Simulation summary

tetragonal InN4Sc3 (I4/mmm), at 1.5 GPa by AK13 → calculated lowest direct band-gap energy E_dir 1.393 eV
trigonal B2NP (P3m1), +3% biaxial strain in the (11-20) plane, other dimensions held by HSE06 hybrid DFT → calculated lowest direct band-gap energy E_dir 1.455 eV
trigonal Pb2SSnTe2 (P-3m1) by SCAN → calculated lowest direct band-gap energy E_dir 0.490 eV
orthorhombic F5KZr (Immm), -1% biaxial strain in the (001) plane by HSE06 hybrid DFT → calculated lowest direct band-gap energy E_dir 8.319 eV